{"compound": "Mn3NP", "space_group": "Cmcm", "method": "MACE-MPA-0 (machine-learned potential)", "remark": "without LO-TO splitting", "highest zone-center phonon [cm⁻¹]": 504}
{"compound": "GaVO3", "space_group": "R3c, no. 161", "method": "MACE-MPA-0 (machine-learned potential)", "remark": "without LO-TO splitting", "highest zone-center phonon [cm⁻¹]": 717}
{"compound": "ZrFe2Ge", "space_group": "Fm-3m", "method": "vdW-DF", "remark": "without LO-TO splitting", "highest zone-center phonon [cm⁻¹]": 246}
{"compound": "Ni2Ag7", "space_group": "I4/mmm, no. 139", "method": "EAM (force field)", "remark": "without LO-TO splitting", "highest zone-center phonon [cm⁻¹]": 205}
{"compound": "AuGdGe", "space_group": "P6_3/mmc, no. 194", "method": "PET-OMat-S (machine-learned potential)", "remark": "without LO-TO splitting", "highest zone-center phonon [cm⁻¹]": 204}
{"compound": "Zn2ZrSb", "space_group": "I-4m2, no. 119", "method": "PET-OMAD-S (machine-learned potential)", "remark": "without LO-TO splitting", "highest zone-center phonon [cm⁻¹]": 205}
{"compound": "TiMn2Ag2Se6", "space_group": "P-31m, no. 162", "method": "MACE-MPA-0 (machine-learned potential)", "remark": "without LO-TO splitting", "highest zone-center phonon [cm⁻¹]": 203}
{"compound": "Zr4N2O5", "space_group": "I4cm, no. 108", "system": "-2% biaxial strain in the (110) plane", "method": "DFT (PBEsol)", "remark": "without LO-TO splitting", "highest zone-center phonon [cm⁻¹]": 784}